DFT (PBEsol) predicts that hydrogen diffusion along the Σ5 (210)[001] symmetric tilt grain boundary in fcc silver (remark: the same calculation in r2SCAN missed its lab check) has an energy of the substitutional H above the most stable state of H there of 0.19 eV and an energy of the interstitial H above the most stable state of H there of 0.00 eV.
r2SCAN meta-GGA predicts that H diffusion along the coincidence interface of Mo(110) with Ru(0001) (matched at 15:16 surface cells, rotated by 24.7°, Ru strained by 3% and 0.9%) (remark: this method missed its lab check; an idealized interface) has an energy of the substitutional H above the most stable state of H there of 1.50 eV and an energy of the interstitial H above the most stable state of H there of 0.00 eV.